DFT results

compound; space group; case; theory; remark; result
Ba1 Fe2 Se3(010) surface; Pmc2_1, #26; top layer Se, then Se and 2 Fe; r2SCAN+rVV10; -; "ESS − EV (filled surface states) 0.45 eV; scalar surface stress ½ Tr f (positive if tensile) -0.6 N/m"
Ba3 O8 P2; R-3m, #166; H interstitial defect (H_i), under the most favorable growth conditions for the defect; r2SCAN with HSE06 band edges; -; "formation energy E_f of the defect with charge +1 for a Fermi level at the top of the valence band -2.08 eV; formation energy E_f of the defect with charge 0 for a Fermi level at the top of the valence band 3.57 eV; formation energy E_f of the defect with charge -1 for a Fermi level at the top of the valence band 7.42 eV"
baddeleyite-type HfO2; -; missing O atom (v_O), 4e (0.43, 0.17, 0.66), under optimal growth conditions for forming this defect; r2SCAN with HSE06 band edges; further charges may be stable; "formation energy E_f of the defect with charge +2 for a Fermi level at the top of the valence band -6.41 eV; formation energy E_f of the defect with charge +1 for a Fermi level at the top of the valence band -2.87 eV; formation energy E_f of the defect with charge 0 for a Fermi level at the top of the valence band 1.20 eV; formation energy E_f of the defect with charge -1 for a Fermi level at the top of the valence band 6.48 eV; formation energy E_f of the defect with charge -2 for a Fermi level at the top of the valence band 11.98 eV"
Ge1 Mg1 O6 Te1; P-31c, #163; missing Te atom (v_Te); r2SCAN with HSE06 band edges; further charges may be stable; "acceptor ionization energy (0/-) 2.73 eV; transition level ε(0/-) measured down from the CBM 2.00 eV; transition level ε(-/2-) measured from the VBM 3.35 eV; transition level ε(-/2-) measured down from the CBM 1.37 eV; transition level ε(2-/3-) measured from the VBM 4.08 eV; transition level ε(2-/3-) measured down from the CBM 0.65 eV"
P2 Rb1 S7 V1(10-1) surface; C2, #5; top layer P, then S; r2SCAN+rVV10; -; out-of-plane displacement of outer phosphorus atoms (positive away from the slab centre) 0.23 Å
calcite-type InBO3(10-14) surface; -; top layer O, then InBO; DFT-r2SCAN; -; out-of-plane displacement of outer oxygen atoms (positive away from the slab centre) -0.01 Å
Ca5Ga2Sb6; Pbam; (100) surface, ending in Ca (out of CaGa) over Ga (out of CaGa) and Sb, from the bulk band edges; r2SCAN+rVV10; -; electron affinity 2.4 eV
Ag1 Cu1 Ga4(001) surface; P4/mmm, #123; top layer a half-occupied layer of Ag, then 2 Ga; DFT-r2SCAN; -; specific surface energy 0.8 J m-2
C14H6CoKN2O8; I4_1/a, #88; -; r2SCAN+rVV10; -; "monolayer thickness t (top to bottom atomic plane) 11.22 Å; layer strain upon isolation from the bulk -1.0 %; bulk interlayer spacing 7.11 Å; shortest interatomic distance between layers 2.20 Å"
ZnIn2Te3Se; P1; (001) surface, ending in half a plane of In over 2 Te, from the bulk band edges; r2SCAN+rVV10; -; electron affinity 3.8 eV
As3 Be2 P1 Si2; C2, #5; missing P atom (v_P); r2SCAN with HSE06 band edges; -; "ZPL position for hole capture by a center of charge 0 0.95 eV; lattice relaxation energy for hole capture by the 0 charge state 0.14 eV; average phonon energy for hole capture in charge state 0 33 meV; Huang–Rhys factor (lower bound) for hole capture in the 0 charge state 4.3; classical activation energy for non-radiative capture of a hole by the defect with charge 0 1.11 eV; Eem (radiative h⁺ capture, initial charge 0) 0.80 eV"
In2AsP; P-4m2; neutral In vacancy, In-rich; r2SCAN+rVV10; -; unrelaxed formation energy E_f 4.72 eV